crystal & symmetry & method & valence spin splitting [meV] & valence spin splitting coefficient α [eV Å] & conduction spin splitting [meV] & conduction spin splitting coefficient α [eV Å] \\
\hline
CaSF & I4/mmm & r2SCAN with spin–orbit coupling & 0.00 & 0.00 & 0.00 & 0.00 \\
triclinic C$_{10}$H$_{8}$N$_{6}$O$_{7}$ & P$\bar{1}$ & r2SCAN with spin–orbit coupling & 0.00 & 0.00 & 0.00 & 0.00 \\
tetragonal CaBeAsF & P4/nmm & r2SCAN with spin–orbit coupling & 0.00 & 0.00 & 0.00 & 0.00 \\
monoclinic Cs$_{3}$Rb$_{2}$AtO$_{6}$ & C2/m & r2SCAN with spin–orbit coupling & 0.00 & 0.00 & 0.00 & 0.00 \\